{"formula": "SnSSe", "case": "S-site F in a sheet, 8.33% F doping", "xc": "DFT-LDA", "remark": "doubtful", "work function [eV]": 5.53}
{"formula": "NbRh", "sg": "P4/mmm, No. 123", "case": "Nb-site Zr, 1 of 16 replaced", "xc": "DFT (PBEsol)", "remark": "doubtful", "substitution energy [eV]": -0.44}
{"formula": "TiNbAl₆", "sg": "P4/mmm, No. 123", "case": "Al-site Sn (next to 8 Al and 4 Nb), 1 of 24 replaced", "xc": "r2SCAN meta-GGA", "density of states within about 0.4 eV of the Fermi level [states/eV per atom]": 0.278}
{"formula": "Pb2SnS2Te", "sg": "P3m1", "case": "neutral S interstitial, 24-atom cell", "xc": "HSE06 hybrid DFT", "computed widest gap near the Fermi level [eV]": 0.584, "computed gap between filled and empty levels [eV]": 0.584}
{"formula": "NaAgSn", "sg": "P6₃/mmc, No. 194", "case": "Sn-site Al, 1 of 12 replaced", "xc": "DFT (PBE)", "substitution energy [eV]": 0.50}
{"formula": "Sr₅CdO₆", "sg": "Pmmm, No. 47", "case": "neutral Sr vacancy (site 3 of 3), 24-atom simulation cell", "xc": "DFT (PBE)", "net spin moment of the cell [μB]": 1.995, "largest spin moment on one atom [μB]": 0.258}
{"formula": "TiPdSi₂", "sg": "P2₁/m, No. 11", "case": "(010) facet, 3.5 Å thick", "xc": "vdW-DF-cx", "remark": "doubtful: it includes the strain energy of another functional's geometry", "surface energy [J/m²]": 1.74}
{"formula": "AgAl", "sg": "P3m1, No. 156", "case": "neutral Ag vacancy (site 3 of 4), 32-atom simulation cell", "xc": "DFT (PBEsol)", "mean outward shift of the defect site's first shell of neighbours [Å]": -0.042, "largest shift of a host atom [Å]": 0.102}